First-principles data

formula & space group & case & theory & remark & log10 of the permeability in atoms/(m s) (100 °C) & log10 of the permeability in atoms/(m s) (400 °C) & log10 of the permeability in atoms/(m s) (800 °C) \\
\hline
CoSi & P213 & N migration by the interstitial mechanism, under 1 bar each of NH3 and H2, as if the solution stayed dilute and no compound formed & RPBE + harmonic transition-state theory on rescaled r²SCAN geometries and vibrations & not checked against measurements & -37.5 & -10.4 & 2.4 \\
AlRu & Pm$\bar{3}$m, No. 221 & Br interstitial migration, exposed to Br$_{2}$ at 1 bar, extrapolated from infinite dilution, ignoring compound formation & r²SCAN+rVV10 + harmonic transition-state theory on rescaled r²SCAN geometries and vibrations & not checked against measurements; the small cell strains the interstitial, raising its energy; the small cell strains the saddle, raising its energy & -86.4 & -40.1 & -18.6 \\